Computed values

r2SCAN meta-GGA gives a neutral Y vacancy in rhombohedral LaYAl2O6 in R32 (40 atoms per supercell, pure elements as reference) (remark: doubtful: it includes the strain energy of another functional's geometry) a ΔEf of 13.08 eV. r2SCAN+rVV10 predicts that a neutral Sn vacancy (site 2 of 3) in Sn3SiGe4 in Cm (32-atom cell, from the pure elements) (remark: doubtful: it includes the strain energy of another functional's geometry) has a ΔEf of 2.10 eV. PET-OMat-S (machine-learned potential) predicts that a neutral interstitial H atom in omega-Ti (36 atoms per supercell, pure elements as reference) has a ΔEf of -0.51 eV. PBE+D3(BJ) gives a neutral S vacancy (site 1 of 4) in trigonal Zn6S4SeTe in P3m1 (36 atoms per supercell, pure elements as reference) (remark: doubtful: it includes the strain energy of another functional's geometry) a ΔEf of 4.58 eV. GGA-PBEsol predicts that a neutral Ru vacancy in tetragonal ZrRuNiSi2 in I-4m2 (25 atoms per supercell, pure elements as reference) (remark: doubtful: it includes the strain energy of another functional's geometry) has a ΔEf of 1.50 eV. GGA-PBE gives neutral Co on the Ni site (site 1 of 2) in orthorhombic CoNiSi4 in Imma (24 atoms per supercell, pure elements as reference) a ΔEf of -0.24 eV. PET-OMat-S (machine-learned potential) gives a neutral Br interstitial in CsAlBr4 in Pnma (24-atom cell, from the pure elements) a ΔEf of 0.60 eV. GGA-PBE predicts that a neutral interstitial H atom in monoclinic Mn5O8 in C2/m (26-atom host supercell, Mn-rich regime) (remark: doubtful: this method may have relaxed the cell to another structure than the given one) has a ΔEf of 0.02 eV. GGA-PBEsol gives a neutral S vacancy in Na6S2O8FCl in Fm-3m (36-atom cell, from the pure elements) a ΔEf of 14.31 eV. GGA-PBEsol predicts that a neutral P vacancy in beta-BaZn2P2 (25 atoms per supercell, pure elements as reference) has a ΔEf of 1.87 eV. GGA-PBEsol predicts that a neutral Co vacancy in fluorite-type CoSi2 (24-atom host supercell, Si-rich regime) has a ΔEf of 0.93 eV. SevenNet-l3i5 (machine-learned potential) gives a neutral Ag vacancy (next to 12 Ag) in trigonal Ag3In in P-3m1 (36-atom host supercell, Ag-rich regime) a ΔEf of 0.70 eV. PET-OMat-S (machine-learned potential) predicts that a neutral Ge vacancy (site 1 of 7) in rhombohedral Ge7Si3 in R3m (40-atom host supercell, Ge-rich regime) has a ΔEf of 2.61 eV. GGA-PBEsol gives neutral Al on the Zn site in ZnAl2O4 spinel in Fd-3m (28 atoms per supercell, pure elements as reference) (remark: doubtful: it includes the strain energy of another functional's geometry) a ΔEf of 0.16 eV. PET-OMat-S (machine-learned potential) gives a neutral native Sb interstitial in hexagonal BaPtSb in P-6m2 (24 atoms per supercell, pure elements as reference) a ΔEf of 1.38 eV. DFT-LDA gives a neutral O vacancy (site 5 of 8) in SiO2 in P1 (24-atom cell, O-rich) (remark: doubtful: it includes the strain energy of another functional's geometry) a ΔEf of 6.13 eV.